DFT results

When a complex of substitutional Zr on the Y site and the O vacancy in cubic Y₂O₃ in Ia3̄ (charge 0, spin 1/2, on the Y site with 6 O at a mean 2.28 Å, about C1 symmetry, nucleus: Y with 5 O at 2.22 to 2.35 Å, 3.76 Å from the atom with the most spin) is calculated with HSE06 hybrid DFT (remark: the isotropic part lacks core polarization), the ⁸⁹Y HFC principal value (smallest in magnitude) is -14.1 MHz, the intermediate-magnitude principal value of the ⁸⁹Y hyperfine tensor is -15.2 MHz and the ⁸⁹Y principal hyperfine coupling constant (largest in magnitude) is -19.7 MHz.